Task: estimate the r2SCAN+rVV10 result for triclinic ordered Hf0.25Zr0.75O2 in P-1, triclinic.
Answer: shear elastic modulus 96 GPa and Young's modulus E 244 GPa

Task: estimate the DFT (r2SCAN) result for monoclinic calcium metaphosphate in P2_1/c, monoclinic.
Answer: shear elastic modulus 34 GPa and Young's modulus E 85 GPa
In the lab, CaP2O6 (amorphous) shows a Young's modulus of 55.3 GPa (293 K).